First-principles data

| Formula | Space group | System | Functional | Remark | Result | experiment |
|---|---|---|---|---|---|---|
| PbCuCrS3 | Cmcm | - | r²SCAN+rVV10 | - | density 6.33 g cm⁻³; E_compound − E_competing phases 65 meV/atom; cohesive energy of the solid 4.05 eV atom⁻¹ | - |
| SrCoSiH | P4/nmm, #129 | - | r²SCAN | - | average volume per atom 16.6 Å³/atom | - |
| ScAl₃O₆ | R3, #146 | - | r²SCAN | - | heat of formation -3.39 eV atom⁻¹ | - |
| Ba₄InO | Cmcm, #63 | - | optB86b-vdW | the magnetic order is undecided | max. atomic moment 0.05 μ_B; magnetization 0.06 T; absolute DOS spin polarization at E_F 37 % | - |
| Cd₃Sn | R-3m, #166 | - | r²SCAN | - | magnetic moment per atom 0.00 μB/atom | - |
| NaLa2BiSeS | R3m | (0001) surface | r²SCAN+rVV10 | - | surface energy σ 0.39 J m⁻² | - |
| Sr₂CaP₂ | Cmc2₁, #36 | - | r²SCAN+rVV10 | - | rigidity modulus 23 GPa; modulus of elasticity 59 GPa | - |
| YHSe | P-6m2, #187 | - | G0W0 with the Wannier-Mott model (from r²SCAN) | with the binding by the Wannier-Mott model | lowest direct excitonic transition energy from G₀W₀ and the Bethe–Salpeter equation 3.22 eV | - |
| Ba3ScN3 | C2/m | - | HSE06 | - | calculated direct gap E_g^dir 1.69 eV | - |
| OsSi | P213 | - | a learned potential, quasi-harmonic to first order, on a structure that the potential relaxed and DFT didn't | - | orientationally averaged coefficient of linear thermal expansion α at 300 K from a machine-learned interatomic potential 4.7 10⁻⁶/K; average coefficient of linear thermal expansion between 300 and 1000 K from a machine-learned interatomic potential 5.2 10⁻⁶/K; Grüneisen parameter γ at 300 K (MLIP) 1.24; thermal pressure coefficient at 300 K from a machine-learning potential 3.32 MPa/K; linear thermal expansion coefficient along the a axis at 300 K from a machine-learning potential 4.7 10⁻⁶/K; α_b (300 K, MLIP) 4.7 10⁻⁶/K | - |
| AgScSe2 | R-3m | temperature: 600, bands: hse06, doping: 21 | Boltzmann transport with scattering in proportion to the density of states (r²SCAN's bands fitted to HSE06's, with spin-orbit coupling) | - | thermopower at 600 K for electron doping of 10²¹ cm⁻³ in the DOS scattering model -115 μV/K; Seebeck coefficient α with DOS-proportional scattering at a p-type doping level of 10²¹ cm⁻³ and 600 K 24 μV/K | - |
| Sr₂AlGeO₆ | Fm-3m, #225 | - | r²SCAN | - | heat of formation -2.67 eV atom⁻¹ | - |
| AgInSiTe4 | I-4 | - | HSE06 | - | calculated VBM–CBM gap 1.87 eV | - |
| CaNbO₂N | Pmc2₁, #26 | - | r²SCAN | - | rigidity modulus 91 GPa; modulus of elasticity 227 GPa | - |
| Cs6Pt7Ge7 | P-6 | - | vdW-DF3-opt2 | - | magnetic moment per atom 0.00 μB/atom | - |
| HgGa₂SiP₄(230) slab | Pmn2₁, #31 | - | r²SCAN | - | surface energy σ 0.65 J m⁻² | - |
| LaSc₂Te₄ | Cmcm, #63 | - | r²SCAN+rVV10 | - | density 5.86 g cm⁻³; E_compound − E_competing phases 33 meV/atom; cohesive energy of the solid 4.81 eV atom⁻¹; density of states at the Fermi energy 0.47 per eV per atom | - |
| BiTaO₄(100) slab | P-1, #2 | - | r²SCAN | - | surface energy σ 0.67 J m⁻² | - |
| Au₃NbTe₄ | P-43m, #215 | temperature: 900, carriers: electrons, doping: 19 | r²SCAN's bands with HSE06's correction to the gap (with spin-orbit coupling) | - | calculated band gap in the presence of spin-orbit coupling 1.48 eV | - |
| Co₃Mn₇O₁₁ | P2₁, #4 | element: Mn | PBEsol+U+V (U and V by linear response) | - | PBEsol+U+V max. site moment 4.06 μ_B | - |
| Ba₄AgHgGeAs(113) slab | P4/mmm, #123 | - | r²SCAN+rVV10 | - | surface energy σ 0.73 J m⁻² | - |
| LiTiAl2 | I4/mmm | - | r²SCAN | - | bulk elastic modulus 75 GPa | - |
| Sr2AuSb | Fm-3m | temperature: 300, bands: hse06, carriers: electrons, doping: 19 | perturbation theory (r²SCAN) | - | ε_∞ (AMSET input) 18.6 | - |
| Sc₅CN₄ | I4/m, #87 | - | r²SCAN | - | heat of formation -1.76 eV atom⁻¹ | - |
| MnTaTe | F-43m, #216 | - | HSE06, on the structure from r²SCAN+rVV10 | - | ε_∞ (HSE06) 20.54 | - |
| SiAs3 | R-3m | - | r²SCAN | - | rigidity modulus 16 GPa; modulus of elasticity 38 GPa | - |
| CsTlBa₂V₂O₈ | P2₁, #4 | temperature: 300 | r²SCAN | - | largest eigenvalue of κ_lat (r2SCAN, phonon BTE, T = 300 K) 0.57 W/(m K); lattice contribution to the thermal conductivity at 300 K (directional average, single isotope per element, r2SCAN + BTE) 0.53 W/(m K); τ_4ph⁻¹/τ_tot⁻¹ for heat-carrying modes (r2SCAN-BTE, T = 300 K) 23.6 %; thermal-conductivity-weighted median phonon mean free path at 300 K from r2SCAN BTE calculations 1.8 nm; a-axis lattice thermal conductivity at 300 K (r2SCAN, phonon BTE) 0.57 W/(m K); lattice contribution to the thermal conductivity along b at 300 K (Boltzmann transport, r2SCAN meta-GGA) 0.51 W/(m K) | - |
| MgHg₂ | P4/nmm, #129 | - | r²SCAN | - | calculated VBM–CBM gap 0.00 eV | MgHg2 (tI6 (MoSi2), I4/mmm): band gap 0 eV (a metal, no gap) |
| MAX-phase Zr₂InN | - | - | r²SCAN | - | ρ(300 K) for 8 nm × 8 nm wire from r2SCAN 48.5 uOhm cm | - |
| Ge4Re3Te3 | Im-3m | - | r²SCAN+rVV10 | - | heat of formation 0.10 eV atom⁻¹ | - |
| TlBaLaSi₃O₉(11-1) slab | Cc, #9 | - | r²SCAN | - | surface energy σ 0.78 J m⁻² | - |
| ZnGa₂GeN₄ | I-42m, #121 | temperature: 300 | Boltzmann equation in r²SCAN | - | lattice thermal conductivity (κ_xx + κ_yy + κ_zz)/3 at 300 K (r2SCAN, BTE) 88.64 W/(m K); smallest principal value of the lattice thermal conductivity tensor at 300 K calculated with the r²SCAN functional 87.0 W/(m K); ratio of largest to smallest principal lattice thermal conductivity at 300 K from the phonon Boltzmann equation at the r²SCAN level 1.06; average phonon broadening relative to mode frequency at 300 K from the BTE with the r2SCAN functional 0.39 %; off-diagonal fraction κ_OD/κ_L at 300 K (BTE, r2SCAN) 0.20 % | - |